Calculated properties

Task: estimate the vdW-DF3-opt1 result for orthorhombic Hf₃WCN₃ (Amm2) (remark: doubtful: it includes the strain energy of another functional's geometry).
Answer: ΔEf -1.39 eV/atom

Task: estimate the BEEF-vdW result for TiMoSSe3 (P3m1).
Answer: atomic volume 22.4 Å³/atom

Q: What does r2SCAN give for orthorhombic In₂Al₂N₃As (Pmm2)?
A: The lowest zone-center optical phonon frequency (negative if imaginary) is 73.51 cm⁻¹.

Task: estimate the PBEsol result for tetragonal Pt₅Cu (P4/mmm).
Answer: DOS within ~0.2 eV of EF 1.482 states/eV per atom, polarization-averaged intraband plasma energy 6.742 eV, in-plane Drude plasma frequency 7.153 eV, c-axis unscreened plasma energy 5.833 eV, direction-averaged ρλ 5.064 10⁻¹⁶ Ω m² and basal-plane ρλ 4.471 10⁻¹⁶ Ω m²

Task: estimate the HSE06 result for tetragonal Cu₂CdGeTe₄ (I4̄2m) (lattice fixed to that of Cu₂ZnGeTe₄).
Answer: theoretical bandgap 0.78 eV

As measured, MnCo2Ge (Fm-3m) at ambient pressure has an ordered moment of 3.61 μB (for Mn, spin moment, neutron scattering).
Q: What does MS2 give for full-Heusler MnCo₂Ge (at 5 GPa)?
A: The DOS within ~0.2 eV of EF is 0.332 states/eV per atom, the average band velocity magnitude at EF is 4.814 10⁵ m/s, the spin polarization P close to the Fermi level is 99.83 % and the largest local spin magnetic moment μ_spin is 3.070 μB.

Task: estimate the vdW-DF3-opt1 result for tetragonal VSn (I4/mmm).
Answer: atomic volume 18.7 Å³/atom

Task: estimate the PET-OMAD-S (machine-learned potential) result for monoclinic Ga₃AlN₂As₂ (Cm) (lattice fixed to that of Ga₃AlN₂P₂).
Answer: lowest zone-center optical phonon frequency (negative if imaginary) 44.30 cm⁻¹